cristobalite-type BAsO4 (I-4), +1% uniaxial strain along [110] by PW91 → calculated band gap 4.34 eV
lead nickel tungstate (Fm-3m) by DFT-HSE06 → calculated band gap 3.59 eV
HfZrS4, 2D sheet, fixed HfTiS4 cell by DFT-r2SCAN → calculated band gap 1.11 eV
Mg4TeSe3 (R3m) by DFT-PBEsol → calculated band gap 1.47 eV
2H-tungsten(IV) selenide, under biaxial strain of +1.2% in the (0001) plane by r2SCAN+rVV10 → calculated band gap 1.09 eV; vs lab value: unstrained WSe2 (2H, P63/mmc): band gap = 1.2 eV (bulk, indirect)
Hf2Zr2TiSe10 (R-3m) by DFT-PBEsol → calculated band gap 0.00 eV
In3GaTe4 (I422), under biaxial strain of +3% in the (110) plane, other dimensions fixed by HSEsol → calculated band gap 0.63 eV
Ba3PbTa2O9 (P-3m1) by HSE06@PBE → calculated band gap 3.85 eV
rock-salt PbSe (Fm-3m), at 1 GPa by GW (G0W0 from PBE) → calculated band gap 0.67 eV; vs lab value: PbSe (cubic, Fm-3m) at ambient pressure: band gap = 0.27 eV (300 K)
CoPd (P-6m2), +1.2% uniaxial strain along [11-20] by RPBE → calculated band gap 0.00 eV; vs lab value: unstrained Pd0.5Co0.5 (alloy): band gap = 0 eV (metallic, no gap)
Sc5In3N8 (Pmm2) by B3LYP → calculated band gap 2.43 eV
CdS5 (Pmn21) by HSE06@PBE → calculated band gap 1.76 eV
Sc3InN4 (Pmmm) by r2SCAN0 → calculated band gap 2.74 eV
wurtzite AlN (P63mc) by r2SCAN0 → calculated band gap 6.64 eV; vs lab value: band gap = 6.28 eV (wurtzite, 300 K)
YInGa2O6 (Cm) by HSE06@PBE → calculated band gap 3.48 eV
boron subphosphide (R-3m), external pressure of 6 GPa by AM05 → calculated band gap 2.40 eV; vs lab value: B6P (rhombohedral, R-3m) at ambient pressure: band gap = 3.4 eV (298 K, indirect)
ScGe2SbTe5 (P3m1), [11-20] axis strained uniaxially by -0.5% by PBE0 → calculated band gap 1.25 eV
Ti2WNbRu4 (Pmmm) by WC → calculated band gap 0.00 eV
HfGe2SiO8 (C2/m) by HSE06@PBE → calculated band gap 4.51 eV
Mg2OsH6 (Fm-3m), under biaxial strain of +2% in the (111) plane by GW (G0W0 from PBE) → calculated band gap 4.59 eV
CdZnW2O8 (P2) by PBE0 → calculated band gap 5.02 eV
MgMnF4 (Cmmm), +3% uniaxial strain along [010], other dimensions held by LDA (VWN) → calculated band gap 2.01 eV
GaAlNP (Pmc21) by HSE06@PBE → calculated band gap 0.97 eV
PbAlGeH (P3m1), uniaxial ε_[0001] = +3%, ε_⊥ = 0 by LDA (VWN) → calculated band gap 0.00 eV